Computed values

GeH4-adsorbed hydroxylated wurtzite ZnO(0001) slab with 5.6 bridging OH/nm², adsorbed as the whole molecule, 0.92 per square nanometre by r2SCAN+rVV10 (remark: the slab has an unscreened polarization field) => surface distortion energy 0.01 eV, molecular deformation energy on adsorption 0.00 eV, interaction energy of the deformed adsorbate and surface -0.40 eV, change in nonlocal dispersion energy on adsorption -0.20 eV, ΔZPVE upon adsorption 0.03 eV, highest adsorbate harmonic frequency 2155 cm^-1
HfZrO4 (space group Pc), F on O's site next to La on Zr's site, polar orthorhombic phase, Hf and Zr in alternate (001) planes, charge +1, spin 1/2, on the O site with 2 Hf and 1 Zr at a mean 2.11 Å, about C1 symmetry, nucleus: Hf with 7 O at 2.02 to 2.27 Å, 4.02 Å from the atom with the most spin by r2SCAN on HSE06 geometries (remark: a lower, rearranged state exists) => spin-up minus spin-down electron count in the atom's Voronoi cell 0.007 electrons
SiO2 on the polar planes of SiC (4H polytype), O atom (bonded to 1 Si at 1.61 Å and 1 As at 1.83 Å with an angle of 114°; bonded to the added As; 3.0 Å into the amorphous SiO2 from the interface at the Si face (0001) of 4H-SiC) at a Si dangling bond (backed by three O) with As in place of the Si (charge 0; 4.7 Å into the amorphous SiO2 from the interface at the Si face (0001) of 4H-SiC) in a stack by r2SCAN ΔSCF on HSE06 geometries (remark: atoms' shifts narrowly missed their lab check; one small model of the interface) => ΔEB(O 1s) referenced to the average line position inside the a-SiO2 layer without the defect -0.77 eV
bixbyite In2O3 (space group Ia-3), interstitial H next to interstitial O, net spin 1 μB at charge 0 and 0 μB at charge -1 by DD-r2SCAN (remark: one charge is never the lowest (negative U); the host also self-traps holes; from an extrapolated curve; such barriers missed their lab check, and real ones can be far lower) => classical h⁺ capture barrier (CCD curve crossing, q_initial = -1) 0.25 eV
(0001)-oriented β-Si3N4 covered by NH2 and NH species at respective areal densities of 6.0 and 6.0 per nm², etch step (*N)2(*NH)SiBr + HCl(g) → (*N)2SiBrCl···*NH2 (HCl adding across the Si-N back bond (to *NH)), in-plane cell area of 1.50 nm² by rev-vdW-DF2//r2SCAN+rVV10 (remark: not checked against measurements; other bonds change too) => reaction energy from separated reactants to product -0.46 eV
4H-SiC(0001) (top Si atoms each bonded to one H) after replacing 9.2 H/nm² with I, reaction H(surface) + 1/2 I2(g) → I(surface) + 1/2 H2(g), cell area 0.98 nm² by r2SCAN+rVV10 (remark: this method missed its lab check on metals; a rebuilt layer, which a real surface needn't reach; on the hexagonally stacked one of this polytype's two terraces) => average reaction energy from zero to this coverage 0.15 eV
Ti diffusion along the Σ11 (113)[1-10] symmetric tilt grain boundary in fcc Rh by DFT (PBEsol) (remark: the same calculation in r2SCAN missed its lab check) => ΔE_sub of Ti relative to the most stable Ti state there 0.00 eV, E(Ti_Rh + V_Rh pair) − E(most stable Ti state there) 1.59 eV
H in-diffusion at the Mo/Si-terminated tetragonal MoSi2(110) surface, H_ads → H_sub for the weakest-bound of 5 adatoms per cell (9.3 atoms nm⁻²), minimum-energy sites, subsurface site taken within the first 2.15 Å, coadsorbates staying on the surface by r2SCAN+rVV10 on rescaled rev-vdW-DF2 geometries (remark: not checked against measurements; metastable, as a structure with two adatoms bonded lies lower) => overall energy barrier without zero-point correction 1.40 eV
α-cristobalite SiO2(101) with 4.9 single Si-OH groups per nm², reaction O-Zr(NEtMe)3* + O3 → O-Zr(NEtMe)2(NMeCHMe-OOOH)* (oxidant's insertion; following O-H* + Zr(NEtMe)4 → O-Zr(NEtMe)3* + HNEtMe; the grafted Zr is bonded to one O and one OH of the surface), surface supercell of 1.63 nm² by r2SCAN+rVV10 (remark: not checked against measurements) => reaction energy relative to the separated reactants -2.41 eV
[Cu(H2PO2)(H2O)2](aq), distorted T-shaped, singlet, ligand bound by 1 O; ligand, in any protonation state: hypophosphite by B3LYP-D4/C-PCM with no outer waters => highest harmonic vibrational frequency 3816 cm^-1
amorphous indium gallium zinc oxide with an atomic ratio of In:Ga:Zn = 1:3:6, O atom (neighbours Ga at 1.85 Å (which has 3 O), Zn at 2.02 Å (6 O), Zn at 2.17 Å (4 O), In at 2.25 Å (5 O); 2.42 Å from the defect) at an O vacancy with one H 2.8 Å away (charge 0; as H on metal; the missing O was bonded to 2 In, 1 Ga and 1 Zn; the metals nearest to the vacant site are In at 1.2 Å, Zn at 1.9 Å, Ga at 2.5 Å, In at 3.2 Å and Zn at 3.4 Å) by r2SCAN meta-GGA (remark: a learned potential made the glass; it may ionize in a larger cell; this form is never the stable one in HSE06) => local s spin magnetization inside the PAW sphere 0.005 electrons, p-projected spin density integrated over the atomic PAW sphere 0.035 electrons
diamond (carbon), nearest-neighbor Si_C–Mg_C pair, charge +1, spin 1/2, about Cs symmetry, nucleus: C with 3 C at 1.47 to 1.62 Å and 1 Mg at 1.85 Å, with the most spin by HSE06 hybrid DFT (remark: probably depends on the cell's size) => A_iso(¹³C) 50.0 MHz, axial component b of the carbon-13 hyperfine tensor (A∥ = a + 2b) 31.5 MHz, spin-up minus spin-down electron count in the atom's Voronoi cell 0.261 electrons, integrated s spin density inside the atomic PAW sphere 0.012 electrons, p-projected spin magnetization within the atom's PAW sphere 0.170 electrons
amorphous indium gallium zinc oxide with an atomic ratio of In:Ga:Zn = 5:1:6, O atom (bonded to 4 Zn; 2.90 Å from the defect) at an O vacancy with one H 3.7 Å away (charge -1; as H on metal; the missing O was bonded to 2 In and 2 Zn; the metals nearest to the vacant site are Zn at 1.8 Å, In at 2.0 Å, Zn at 2.3 Å, In at 2.7 Å and In at 3.4 Å) by LAK on r2SCAN geometries (remark: such values missed their lab check; a learned potential made the glass; it may ionize in a larger cell; metals trap two of the electrons, and in HSE06 such forms are almost never as stable as charge +1; the sign means little, as η is near 1) => nuclear quadrupole coupling constant C_Q of ¹⁷O 2.30 MHz
monoclinic zirconium oxide, Ir_Zr defect, total magnetic moment 3 μB for q = +2 and 2 μB for q = +1 by HSE06 hybrid DFT (remark: the spin is unsure; the carrier changes its orbital on the way; the host also self-traps holes; such barriers missed their lab check, and real ones can be far lower) => classical h⁺ capture barrier (CCD curve crossing, q_initial = +1) 0.03 eV, activation barrier for capture of a hole at charge +1, Marcus model 0.02 eV
tetragonal WSi2 (tungsten disilicide) (space group I4/mmm), W_Si defect by RPBE + dilute-defect thermodynamics (remark: not checked against measurements; may not be converged with the cell's size) => E_f^eff (300 °C, stoichiometric) 4.71 eV, E_f^eff (300 °C, 0.2 at.% excess Si) 7.29 eV, E_f^eff (300 °C, 0.2 at.% excess W) -0.02 eV
gas-phase reaction Hf(OMe)3(OiPr) → Hf(OH)(OMe)3 + propene by ωB97M-V//PBE0-D3(BJ) (remark: not checked against measurements) => ΔGr at 298 K and 1 bar 10 kJ/mol